## rhombohedral AgB in R-3m, rhombohedral
WC results
remark: doubtful
mean Fermi velocity: 8.316 10⁵ m/s

## tetragonal Sn<sub>2</sub>YIn in P4/mmm, tetragonal
DFT (LDA) results
remark: doubtful
mean Fermi velocity: 7.475 10⁵ m/s

## orthorhombic Pt<sub>2</sub>MoW in Pmmm, orthorhombic, constrained to the WMoRh<sub>2</sub> lattice
HISS results
remark: doubtful
mean Fermi velocity: 4.657 10⁵ m/s

## tetragonal BiSn<sub>2</sub>Sr in P4/mmm, tetragonal
DFT-HSE06 results
remark: doubtful
mean Fermi velocity: 6.453 10⁵ m/s